First-principles data

Q: What does r2SCAN with spin–orbit coupling give for electrons in GaLaTeO₆ [P3̄1c, no. 163]?
A: The Seebeck coefficient S at T = 300 K and doping concentration 1e+18 cm⁻³ is -423 μV K⁻¹, the Seebeck coefficient S at T = 300 K and doping concentration 1e+19 cm⁻³ is -231 μV K⁻¹, the Seebeck coefficient S at T = 300 K and doping concentration 1e+20 cm⁻³ is -82 μV K⁻¹ and the Seebeck coefficient S at T = 300 K and doping concentration 1e+21 cm⁻³ is -12 μV K⁻¹.